PBEsol, with HSE06's band energies run on AgScO2 (P63/mmc), carriers: electrons finished: electron mobility from full matrix elements, along the best axis = 150 cm²/(V s), electron mobility in the basal plane, where the crystal is tetragonal, trigonal or hexagonal = 51 cm²/(V s), electron mobility along c = 150 cm²/(V s), weighted electron mobility, the mobility times the density-of-states mass to the power 3/2 = 58 cm²/(V s), momentum relaxation time of electrons = 30 fs, size of the Seebeck coefficient with 10¹⁸ electrons per cm³, by that model = 400 μV/K